With r2SCAN, we obtain for Mn3Rh13 [Im-3m, No. 229] a net magnetization of 0.00 μ_B/atom. With r2SCAN, we obtain for CuHgInTe3 [C2221, No. 20] a net magnetization of 0.00 μ_B/atom.